DFT results

Calculations on grossite (CaAl4O7) with r²SCAN yield a ρ of 2.90 g cm⁻³, a decomposition energy (negative if stable) of 3 meV per atom and a cohesion energy of 6.34 eV per atom. When CaAl4O7 (C2/c) is measured, the density is 2.91 g/cm³ (monoclinic).